First-principles data

r²SCAN+D4 predicts that MoTe2O7 (Pmn21) has a crystal density of 4.85 g cm⁻³ and an E_hull (compound itself excluded from the hull) of 34 meV/atom.
DFT (r2SCAN) predicts that doubly ordered perovskite NaLaMgWO6 (P2_1, no. 4) has a heat of formation of -2.91 eV per atom.
DFT (r2SCAN) predicts that ThCr2Si2-type LaIr2Si2 has a minimum eigenvalue of the electron-phonon resistivity tensor ρ_e-ph at 300 K of 8.98 micro-ohm cm, a maximum-to-minimum directional resistivity ratio of 2.80, a r2SCAN electron-phonon resistivity at 77 K in the Ziman approximation of 2.26 micro-ohm cm, a phonon-limited (1/ρ)(dρ/dT) at T = 300 K from r2SCAN of 0.38 % per K, a Drude momentum relaxation time at T = 300 K calculated with r²SCAN of 18.3 fs and an intraband plasma energy at the r2SCAN level of 4.13 eV.
r²SCAN+rVV10 gives Cs2Pd3S4 (Fmmm) a static k value of 8.6. In experiments on Cs2Pd3S4 (C2/m), the static permittivity is 8 (approximate value).
hybrid DFT (HSE06) predicts that potassium aluminum molybdate (P-3m1, no. 164) has a calculated E_gap of 5.42 eV.
DFT-PBEsol gives Sc3Mg5 (Im-3m) a λ⟨ω²⟩ of 121 meV² and a logarithmic average phonon frequency ω_log of 15.2 meV.
r²SCAN+rVV10 gives Ba2HgTeO6 (I4/m) a magnetization M of 0.00 μB/atom.
r²SCAN+rVV10 gives K2Cu2ZrS4 (C2/m) a crystal density of 3.85 g cm⁻³, an E_hull (compound itself excluded from the hull) of -18 meV/atom and an E_coh per atom of 4.46 eV per atom.
Boltzmann equation in r²SCAN+rVV10 gives cadmium diarsenide (I4_122, no. 98) an average lattice thermal conductivity at 300 K from the Boltzmann transport equation with r2SCAN of 3.64 W m-1 K-1 and a κ_L (r2SCAN+vdW, 300 K, grain size 50 nm) of 1.8 W m-1 K-1.
r²SCAN+rVV10 predicts that Mg2CdCl6 (magnesium cadmium chloride) (P-31m, no. 162) has a crystal density of 2.99 g cm⁻³, an E_hull (compound itself excluded from the hull) of 8 meV/atom and an E_coh per atom of 3.38 eV per atom.
r²SCAN+rVV10 gives Rb2Ga12Se13 (rubidium gallium selenide) (P1, no. 1) a volume per atom of 29.9 Å³ per atom.
r²SCAN+rVV10 gives Na2AgBi (Cmcm) a crystal density of 5.62 g cm⁻³, an E_hull (compound itself excluded from the hull) of 10 meV/atom and an E_coh per atom of 2.33 eV per atom.